Q: What does rev-vdW-DF2 give for a 5-layer stack of InSe in AbbA CaaC AbbA BccB CaaC stacking (stacking notation starts at the bottom, capitals mark anions) (remark: not checked against measurements; sensitive to the choice of valence shells)?
A: The interlayer binding energy (per interface) is 15.86 meV/Å².

Task: estimate the optB86b-vdW result for a parallel bilayer of Bi2SeTe2 sliding from AbCaB CaBcA to AbCaB AbCaB stacking (sites lettered from the bottom, anions in capitals) (remark: not checked against measurements; sensitive to the choice of valence shells).
Answer: interlayer binding energy (in AbCaB CaBcA stacking) 23.07 meV/Å², sliding barrier (out of AbCaB CaBcA stacking) 47.02 meV per unit cell, sliding barrier per area (out of AbCaB CaBcA stacking) 2.958 meV/Å², sliding barrier (out of AbCaB AbCaB stacking) 15.65 meV per unit cell and peak interlayer shear stress (out of AbCaB CaBcA stacking) 569 MPa

Task: estimate the optB86b-vdW result for a bilayer of GaSe-type GaInTe2 (Te-Ga-In-Te from the bottom) sliding from AbbA BccB to AbbA CaaC stacking (stacking notation starts at the bottom, capitals mark anions) (remark: not checked against measurements; sensitive to the choice of valence shells).
Answer: interlayer binding energy (in AbbA BccB stacking) 18.59 meV/Å², sliding barrier (out of AbbA BccB stacking) 25.53 meV per unit cell, sliding barrier per area (out of AbbA BccB stacking) 1.678 meV/Å², sliding barrier (out of AbbA CaaC stacking) 20.00 meV per unit cell and peak interlayer shear stress (out of AbbA BccB stacking) 342 MPa

Q: What does optB86b-vdW give for a bilayer of WSiGeN4 (N-Si-N-W-N-Ge-N from the bottom) on WSi2N4 sliding from AbBcBbA BaAcAaB to AbBcBbA CbBaBbC stacking (sites lettered from the bottom, anions in capitals, strained to a common lattice) (remark: not checked against measurements; this method probably binds layers somewhat too strongly)?
A: The interlayer binding energy (in AbBcBbA BaAcAaB stacking) is 30.27 meV/Å², the sliding barrier (out of AbBcBbA BaAcAaB stacking) is 44.01 meV per unit cell, the sliding barrier per area (out of AbBcBbA BaAcAaB stacking) is 5.912 meV/Å² and the sliding barrier (out of AbBcBbA CbBaBbC stacking) is 0.56 meV per unit cell.

Q: What does optB86b-vdW give for CdI<sub>2</sub>-type PbCl<sub>2</sub> antiparallel bilayer on the sliding pathway from AbC AcB to AbC BaC (stacking notation starts at the bottom, capitals mark anions) (remark: not checked against measurements; this method probably binds layers somewhat too strongly)?
A: The interlayer binding energy is 14.08 meV/Å², the sliding barrier is 27.08 meV per unit cell and the sliding barrier per area is 1.702 meV/Å².

Task: estimate the rev-vdW-DF2 result for a stack of MoS2, MoS2 and WS2 (bottom to top) in AbA BaB CbC stacking (stacking notation starts at the bottom, capitals mark anions, common in-plane lattice imposed on the layers) (remark: not checked against measurements; this method probably binds layers somewhat too strongly).
Answer: interlayer binding energy (per interface) 22.69 meV/Å²

Q: What does rev-vdW-DF2 give for a 3-layer stack of WSe2 in AbA BcB CbC stacking (sites lettered from the bottom, anions in capitals) (remark: not checked against measurements; sensitive to the choice of valence shells)?
A: The interlayer binding energy (per interface) is 22.72 meV/Å².

Q: What does optB86b-vdW give for a 3-layer stack of MoSi2N4 in AbBcBbA BaAcAaB AbBcBbA stacking (sites lettered from the bottom, anions in capitals) (remark: not checked against measurements; this method probably binds layers somewhat too strongly)?
A: The interlayer binding energy (per interface) is 29.38 meV/Å².

Task: estimate the optB86b-vdW result for a 6-layer stack of BN in Ab Ca Ab Ca Ab Bc stacking (stacking notation starts at the bottom, capitals mark anions) (remark: not checked against measurements; this method probably binds layers somewhat too strongly).
Answer: interlayer binding energy (per interface) 25.67 meV/Å²

Q: What does rev-vdW-DF2 give for a bilayer of WSiGeN4 (N-Si-N-W-N-Ge-N from the bottom) on MoSi2N4 sliding from AbBcBbA BcCaCcB to AbBcBbA CaAbAaC stacking (stacking notation starts at the bottom, capitals mark anions, common in-plane lattice imposed on the layers) (remark: not checked against measurements; this method probably binds layers somewhat too strongly)?
A: The interlayer binding energy (in AbBcBbA CaAbAaC stacking) is 23.13 meV/Å², the sliding barrier (out of AbBcBbA CaAbAaC stacking) is 12.31 meV per unit cell, the sliding barrier per area (out of AbBcBbA CaAbAaC stacking) is 1.655 meV/Å² and the sliding barrier (out of AbBcBbA BcCaCcB stacking) is 12.27 meV per unit cell.

Q: What does rev-vdW-DF2 give for 4-layer MoS<sub>2</sub> with AbA BcB CaC AbA stacking (stacking notation starts at the bottom, capitals mark anions) (remark: not checked against measurements; this method probably binds layers somewhat too strongly)?
A: The interlayer binding energy (per interface) is 22.66 meV/Å².

Q: What does rev-vdW-DF2 give for the AbBcA BaCcB → AbBcA CbAaC slide of an α-In<sub>2</sub>Se<sub>3</sub>-type In<sub>2</sub>Te<sub>3</sub> bilayer, upper layer fourfold side up, lower fourfold side down (stacking notation starts at the bottom, capitals mark anions) (remark: not checked against measurements; a layer's own planes slip at some shifts, so it may keep its form only by symmetry; sensitive to the choice of valence shells)?
A: The interlayer binding energy is 18.78 meV/Å².

Task: estimate the rev-vdW-DF2 result for an antiparallel bilayer of Sb2Te3 sliding from AbCaB CbAcB to AbCaB AcBaC stacking (stacking notation starts at the bottom, capitals mark anions) (remark: not checked against measurements; sensitive to the choice of valence shells).
Answer: interlayer binding energy 22.23 meV/Å², sliding barrier 35.78 meV per unit cell, sliding barrier per area 2.260 meV/Å² and peak interlayer shear stress 465 MPa

Q: What does optB86b-vdW give for a 6-layer stack of WS2 in AbA CaC AbA CaC AbA BcB stacking (sites lettered from the bottom, anions in capitals) (remark: not checked against measurements; this method probably binds layers somewhat too strongly)?
A: The interlayer binding energy (per interface) is 25.13 meV/Å².

Q: What does DFT-LDA give for a bilayer of α-In2Se3-type In2S3 (fourfold side down) on α-In2Se3-type In2S3 (fourfold side up) sliding from AcBbA BcCaB to AcBbA CaAbC stacking (at +2% biaxial strain, sites lettered from the bottom, anions in capitals) (remark: not checked against measurements; a layer's own planes slip at some shifts, so it may keep its form only by symmetry; the LDA lacks long-range dispersion)?
A: The interlayer binding energy is 9.91 meV/Å².

Task: estimate the optB86b-vdW result for the 2D heterojunction of monolayer MoSe<sub>2</sub> and polar α-In<sub>2</sub>Se<sub>3</sub>-structured monolayer Ga<sub>2</sub>Se<sub>3</sub> (MoSe<sub>2</sub> (2×2) rotated 30° on the six-coordinate face of the polar monolayer (√3×√3), the latter strained to match and polarized away from the interface) (remark: not checked against measurements; sensitive to the choice of valence shells).
Answer: interlayer binding energy 19.32 meV/Å² and interlayer spacing between the facing atomic planes 3.400 Å